{"formula": "monoclinic HfO2", "sg": "P21/c", "case": "interstitial Ti, net spin 0 μB at charge +4 and 1 μB at charge +3", "xc": "HSE06", "remark": "such values missed their lab check", "relaxation energy (charge +4, from the geometry of charge +3) [eV]": 1.39, "Huang Rhys factor (charge +4, from the geometry of charge +3)": 39, "effective phonon energy (charge +4, along the +4/+3 configuration coordinate) [meV]": 31, "relaxation energy (charge +3, from the geometry of charge +4) [eV]": 1.29, "Huang Rhys factor (charge +3, from the geometry of charge +4)": 46, "effective phonon energy (charge +3, along the +4/+3 configuration coordinate) [meV]": 24}